First-principles data

Crystal & System & Method & Computed E_gap [eV] \\
\hline
TiSe & (11-20) film, with a thickness of about 8 Å & HISS & 0.0 \\